We ran r²SCAN on InAs:C (F-43m, N_C = 2.8×10²⁰ cm⁻³, 1.56% of As sites) (ordered array of charge-neutral dopants, undoped lattice constants from r2SCAN+rVV10) (remark: the same calculation in HSE06 missed its lab check) and found that its SOC-induced change in optical effective mass (undoped host, rigid bands, same hole concentration) is 21 %.
We ran PBEsol on Hf0.5Zr0.5O2:(Ge,Ti) in the polar Pca2₁ phase, on 3.12% and 3.12% of cation sites respectively (zero stress, one Hf15Zr15GeTiO64 special quasirandom structure (SQS)) (remark: not checked against measurements) and found that its unit-cell dimension a is 5.250 Å, its lattice parameter b is 5.015 Å and its c-axis lattice parameter is 5.044 Å.
When TiNI2* → TiNI* + I* on N/Ti-terminated TiN(100) is calculated with rev-vdW-DF2 (remark: this method puts whole depositions too far uphill), the ΔE_r (each adsorbed species calculated separately) is 1.02 eV.
When an O atom (bonded to 1 In, 1 Ga and 1 Zn; to 1 In, 1 Ga and 2 Zn without the defect; 3.10 Å from the defect) at an O vacancy holding one H (charge -1; as H on metal; the missing O was bonded to 1 In and 2 Zn; nearest metals Zn at 1.2 Å, In at 1.9 Å, Zn at 2.1 Å, Ga at 3.1 Å and Zn at 3.7 Å) in a-InGaZnO4 (low density, 5.53 g/cc) is calculated with r²SCAN (remark: not checked against measurements; a learned potential made the glass; metals trap two of the electrons, and in HSE06 such forms are almost never as stable as charge +1; includes a lasting rearrangement of the glass; without the cell's charged background, about 0.2 eV higher per unit of positive charge; with the core hole its sign may differ), the initial-state contribution to the O 1s binding energy shift from the average over O atoms in the defect-free film is -0.51 eV and the defect-induced initial-state shift in the O 1s binding energy of the same atom is -0.52 eV.
When the reaction O-Mo(NtBu)2(NMe2)* + NH3 → O-Mo(NtBu)2(NH2)* + HNMe2 (co-reactant's ligand exchange; following O-H* + Mo(NtBu)2(NMe2)2 → O-Mo(NtBu)2(NMe2)* + HNMe2; the grafted Mo is bonded to one O of the surface) on α-cristobalite SiO2(101) with 4.9 Q3 silanols (single Si-OH) per nm² (1.63 nm² surface cell) is calculated with ωB97M-V//r2SCAN+rVV10 (remark: r2SCAN+rVV10 missed its lab check on barriers; a higher saddle may lie on the way; a lower path may exist), the E_a from the adsorbed state is 1.12 eV, the ΔE‡ measured from the infinitely separated reactants is 0.53 eV and the E_b,rev referenced to the adsorbed products is 0.88 eV.
We ran scalar-relativistic r2SCAN on an isolated neutral I–Xe atom pair (lowest unrestricted SCF solution located) (remark: spin-contaminated, so the true ground state's may differ) and found that its number of unpaired electrons (n_α − n_β) at r = 0.6 Å is 1 and its number of unpaired electrons (n_α − n_β) at r = 0.9 Å is 1.
We ran r2SCAN+rVV10//rev-vdW-DF2 on the reaction Pt(CH2CHCH2)* → Pt(CH2CHCH)* + H* on Si-terminated PtSi(011) (axes b < a < c) (remark: this method puts whole depositions too far uphill) and found that its ΔE_r (each adsorbed species calculated separately) is -0.23 eV.
When the band of the antisymmetric P-H stretch of PH2 bonded to Si (one mode per cell) at the reacting site after the step PH3(g) → PH2* + H* (at an adatom and the nearest rest atom (bare Si and bare Si)) on clean Si(111)-2×2 with adatoms (cell area 1.5 nm²) is calculated with r2SCAN+rVV10 (remark: the product may have lower forms), the harmonic frequency is 2360 cm⁻¹, the fundamental frequency in the Morse oscillator model is 2268 cm⁻¹ and the harmonic band position after H → D exchange is 1697 cm⁻¹.
We ran HSE06 on r2SCAN geometries on an O atom (bonded to 2 In and 1 Ga at 1.87 to 2.16 Å) in amorphous In-Ga oxide (In:Ga = 1:2) (defect-free, quenched sample 1) (remark: such values missed their lab check; a learned potential made the glass) and found that its C_Q (e²qQ/h) of ¹⁷O is 5.98 MHz.
We ran r2SCAN-D4//ωB97X-D3(BJ) on the dissociative (e,2e) ionization of gas-phase GeF(NH2)2 to NH2⁺ and neutral GeF(NH2) (remark: not checked against measurements) and found that its thermodynamic energy threshold E_thr at 0 K is 12.48 eV.
When an unsupported 5-cation-layer Hf0.5Zr0.5O2 (111) slab cleaved from the monoclinic P21/c phase (alternating Hf and Zr planes, in-plane lattice parameters relaxed, as-cut areas used, clean surfaces) is calculated with PBEsol on r2SCAN+rVV10 geometries (remark: not checked against measurements), the γ_surf (mean of both faces) is 1.3 J/m^2, the energy measured from that of the bulk P21/c monoclinic structure is 390.6 meV per cation and the abs(E_vac(top face) − E_vac(bottom face)) is 0.01 eV.
When interstitial Na in WSi2 in I4/mmm is calculated with optB86b-vdW on r2SCAN geometries (remark: not checked against measurements; may not be converged with the cell's size; it pushes an atom of Si off its site), the E_sol(Na) vs. bulk Na is 7.77 eV.
We ran scalar-relativistic r2SCAN on an isolated neutral Ne–Y atom pair (energies in the center-of-mass system, collision at zero impact parameter, lowest state found) (remark: not checked against measurements) and found that its closest-approach distance at 1000 eV is 0.4645 Å and its closest-approach distance at 3000 eV is 0.3032 Å.
We ran r2SCAN-D4//ωB97X-D3(BJ) on the gas-phase dissociative ionization e⁻ + n-C5H12 → nPr + C2H5⁺ + 2 e⁻ (parent molecule: pentane) and found that its thermodynamic energy threshold E_thr at 0 K is 11.59 eV.
When gaseous Cu(allyl)2 (name: bis(allyl)copper) is calculated with binary-encounter-Bethe (BEB) theory on Hartree-Fock orbitals with an ωB97M-V threshold (remark: not checked against measurements; its ionization threshold is unsure; Hartree-Fock's electronic state may differ from DFT's), the Maxwellian electron-impact ionization rate coefficient at T_e = 2 eV is 1.2e-15 m³/s, the Maxwellian electron-impact ionization rate coefficient at T_e = 3 eV is 6.1e-15 m³/s, the Maxwellian electron-impact ionization rate coefficient at T_e = 5 eV is 2.9e-14 m³/s and the Maxwellian electron-impact ionization rate coefficient at T_e = 10 eV is 1.3e-13 m³/s.
We ran scalar-relativistic r2SCAN on an isolated neutral N–Ga atom pair (lowest-energy state found, with respect to the isolated atoms) (remark: not checked against measurements) and found that its interatomic potential at 1.5 Å is -0.502 eV and its interatomic potential at 1.6 Å is -1.569 eV.
When N-doped 2H-WS2 (P63/mmc) with 1.56% of S sites substituted (5.7×10²⁰ cm⁻³) (layered bulk crystal, periodic neutral dopants, pristine r2SCAN+rVV10 cell, no SOC) is calculated with r2SCAN on r2SCAN+rVV10 geometries (remark: the same calculation in HSE06 missed its lab check), the calculated E_g(doped) − E_g(undoped), taken between host-like band edges is -0.088 eV.
We ran LAK on interstitial O in a stack of orthorhombic Hf0.5Zr0.5O2 between TiN(111) electrodes with 5.6 more O per nm² (7.5 Å from the electrode's outer plane at interface 1, in the orthorhombic Hf0.5Zr0.5O2, 6.3×10¹³ per cm²) (remark: one site in one model; the oxide holds a little charge at the Fermi level) and found that its charge state adopted at the electrode's Fermi energy is -2 e.
When cyclo[C(C(C)(CH))CCC(CH3)(O)CHCH]_ad → cyclo[C(C(C)2)CCC(CH3)(O)CHCH]_ad + H_ad on the (10-11) surface of Ru is calculated with optB88-vdW//rev-vdW-DF2 (remark: the same calculation in rev-vdW-DF2 missed its lab check), the activation barrier relative to the adsorbed reactant is 1.04 eV.
When the unimolecular gas-phase decomposition of SiF2(OH)2 to SiF2(OH) + OH is calculated with ωB97M-V//ωB97X-D3(BJ) (remark: not checked against measurements), the BDE(0 K) is 5.95 eV.
We ran r2SCAN+rVV10//rev-vdW-DF2 on the BCl(a) → B(a) + Cl(a) dissociation step on the Rh(111) facet (remark: the same calculation in rev-vdW-DF2 missed its lab check; the slab's lower magnetic state isn't used) and found that its activation barrier relative to the adsorbed reactant is 0.96 eV.
When an In atom (bonded to 5 O; to 6 O without the defect; 3.97 Å from the defect) at an O vacancy (charge +2; the missing O was bonded to 1 In and 3 Ga; nearest metals In at 2.0 Å, Ga at 2.3 Å, Ga at 2.5 Å, Ga at 2.6 Å and Ga at 2.9 Å) in amorphous indium-gallium oxide (1:1 In:Ga) is calculated with r²SCAN (remark: not checked against measurements; a learned potential made the glass; without the cell's charged background, about 0.2 eV higher per unit of positive charge; with the core hole its sign may differ), the initial-state contribution to the In 1s binding energy shift from the average over In atoms in the defect-free film is 0.39 eV and the defect-induced initial-state shift in the In 1s binding energy of the same atom is 0.08 eV.
When the gas-phase dissociative ionization e⁻ + GaH2(OSiMe3) → GaH2 + OSiMe3⁺ (rearranged) + 2 e⁻ is calculated with CCSD(T)//ωB97X-D3(BJ) (remark: not checked against measurements), the thermodynamic energy threshold E_thr at 0 K is 10.92 eV.
When a Cl atom (in Cl3Hf; bonded to Hf, and to Ir of the surface) of the adsorbed product of the step HfCl4 → HfCl3* + Cl* on bare (111)-oriented iridium surface (at a coverage of 0.98/nm²) is calculated with RPBE ΔSCF on r2SCAN+rVV10 geometries (remark: its lab check passed, but had no case like this; the product may have lower forms), the binding energy E_b of the chlorine 2p3/2 level with respect to the Fermi energy after calibration to one experimental line is 198.73 eV.
We ran ωB97M-V//ωB97X-D3(BJ) on the reaction Ti(SiH3)Cl3⁺(g, rearranged) → Ti(SiH3)Cl2(g) + Cl⁺(g) (remark: not checked against measurements) and found that its dissociation energy at 0 K is 9.49 eV.
When interstitial H in amorphous In-Zn oxide (In:Zn = 2:1) (168-atom sample no. 4) is calculated with r²SCAN (remark: a learned potential made the glass; the activation energy is too high, to judge by measurements), the migration energy for long-range transport measured from the global-minimum site, charge state +1 is 1.45 eV.
We ran rev-vdW-DF2 on an adlayer of NH2 on Mo/N-terminated β-Mo2N(001) (1.08 nm² cell) and found that its surface work function at 6.5 adsorbates/nm² is 2.88 eV, its Δq_Bader per adsorbate (mean, negative for electron gain) at 6.5 nm⁻² is -0.50 e, its surface work function at 7.4 adsorbates/nm² is 2.86 eV, its Δq_Bader per adsorbate (mean, negative for electron gain) at 7.4 nm⁻² is -0.49 e, its surface work function at 9.3 adsorbates/nm² is 3.02 eV and its Δq_Bader per adsorbate (mean, negative for electron gain) at 9.3 nm⁻² is -0.48 e.
When interstitial H near the interfaces of the Si(001)/SiO2/Hf0.5Zr0.5O2 stack (4.8 Å into the amorphous Hf0.5Zr0.5O2 from interface 2, the first interface of SiO2 with Hf0.5Zr0.5O2, bonded to 1 O at charge +1, bonded to 1 Hf + 2 Zr at charge -1) is calculated with HISS (remark: one site in one model; the same calculation in HSE06 missed its lab check), the defect level (+1/-1) above E_V of silicon is 0.40 eV.
When MoI4 on Si-terminated hexagonal MoSi2(10-11) is calculated with rev-vdW-DF2 (remark: the surface itself rearranges), the minimum bond length from adsorbed-species molybdenum to surface silicon is 2.40 Å, the nearest-neighbor distance from adsorbate Mo to surface Mo is 3.24 Å, the minimum bond length from adsorbed-species iodine to surface silicon is 2.68 Å, the minimum bond length from adsorbed-species iodine to surface molybdenum is 2.81 Å and the largest Mo-I bond length inside the adsorbate is 3.02 Å.
We ran r2SCAN+rVV10 on polar orthorhombic (Pca21) ZrO2 with Ce on 6.25% of the cation sites ((111) film at +2% biaxial strain, one quasi-random Zr30Ce2O64 cell, single domain, axis 1 the long one and 3 along the polarization as counted from fluorite) (remark: not checked against measurements) and found that its C44 is 78 GPa, its C55 is 63 GPa and its C66 is 100 GPa.
When tricarbonyl(2,3-dimethylbutadiene)ruthenium adsorbed on a full inhibitor layer of acetylacetone (enol) (bound by Hacac → C5H7O2* + ½ H2; 2.7 per nm²), less one molecule per cell, on Cu (111), bare (at a gas pressure of 10 Pa, in a 1.48 nm² simulation cell) is calculated with transition-state theory on r2SCAN+rVV10 (remark: not checked against measurements; the inhibitors move aside, over an unknown barrier; with estimated vibrations), the log10 of the equilibrium site occupancy (fraction of sites) by the intact molecule at 250 °C, neglecting reactions is -5.4.
We ran r²SCAN on an In atom (neighbours O at 2.12, 2.15, 2.19, 2.20, 2.22 and 2.35 Å; nearest metal Zn at 2.92 Å) in amorphous 2:2:1 indium-gallium-zinc oxide (pristine, quenched model 3) (remark: not checked against measurements; a learned potential made the glass) and found that its initial-state contribution to the In 1s binding energy shift from the average over In atoms in the defect-free film is -0.28 eV.